At the DFT-LDA level, Mg₃RhAl₃Si₂ (P6̄2m, No. 189) shows an energy of formation of -0.36 eV/atom.
According to r²SCAN, Ga₄NAs₂Sb (I4̄, No. 82) has a lattice constant a of 5.514 Å, a lattice constant c of 10.84 Å, a density of 5.690 g/cm³ and a mean distance to the nearest neighbour of 2.203 Å.
At the r²SCAN level, TiVMo₂O₆ (R3, No. 146) (+2.4% biaxial strain in the (0001) plane) (remark: doubtful: the cells may be in different spin or electronic states, so their differences needn't come from the stated change) shows a lowest optical phonon at the zone centre (negative if imaginary) of 125.7 cm⁻¹.
At the optB88-vdW level, SrRu2GeP (I4mm) shows a density of states within about 0.2 eV of the Fermi level of 0.495 states/eV per atom.
According to GGA-PBEsol, HfZr2N (C2) (+1% uniaxial strain along [100], other dimensions held) has a lowest optical phonon at the zone centre (negative if imaginary) of 86.54 cm⁻¹.
According to GGA-PBEsol, Ga₄AlP₄As (Imm2, No. 44) (-1.6% biaxial strain in the (010) plane) has a volume of 20.2 Å³/atom.
According to r²SCAN, ordered InP₀.₆As₀.₄ (C2, No. 5) (remark: without LO-TO splitting) has a top optical phonon of 329 cm-1.
At the GGA-PBEsol level, Ti6InGaN2 (Fm-3m) shows an energy of formation of -1.03 eV/atom.
At the HSE level, MnAl₂Te₄ (I4̄2m, No. 121) (+1.12% shear strain between [001] and [110]) shows a calculated band gap of 2.04 eV.
According to DFT-LDA, ZnSnAsSb (R3m) has an energy of formation of -0.01 eV/atom.
At the GGA-PBEsol level, Mn₂FeGe (P4/mmm, No. 123) shows a longitudinal speed of sound in a polycrystal of 6.396 km/s, a transverse speed of sound in a polycrystal of 3.492 km/s and an elastic Debye temperature of 511.8 K.
According to HSE, HfRu2Ti (P4/mmm) has a calculated band gap of 0.00 eV.
According to DFT-LDA, K₄Ca₂Cd₂BiSb₃ (Fmm2, No. 42) has a mean electron mass of 0.10 m_e.
According to PET-OMat-S (machine-learned potential), ZrZnAl2 (P4/mmm) has a volume of 17.0 Å³/atom.
According to HSE, WMoPt2 (Pmm2) has a density of states within about 0.2 eV of the Fermi level of 0.409 states/eV per atom and a mean Fermi velocity of 5.439 10⁵ m/s.
According to GGA-PBEsol, LuAlNb₂O₈ (Cm, No. 8) has a shear modulus (Hill average) of 48.46 GPa, a Young's modulus (Hill average) of 132.0 GPa, a highest zone-centre vibration of the computed cell of 898.8 cm⁻¹, an energy of mixing from AlNbO4 and LuNbO4 in the C2/m structure of 62.96 meV/atom, a Poisson's ratio (Hill average) of 0.362 and a longitudinal speed of sound in a polycrystal of 6.450 km/s.